According to HSE06 hybrid DFT, NaLiZnTe2 (P3m1) has a me* of 0.14 m₀.

At the LAK level, GaSiO3 (P-31m) shows a me* of 0.40 m₀.

At the r2SCAN meta-GGA level, Te2SeSO8 (Cm) shows a me* of 0.57 m₀.

At the r2SCAN meta-GGA level, CaAl2Te4 (I422) shows a me* of 0.30 m₀.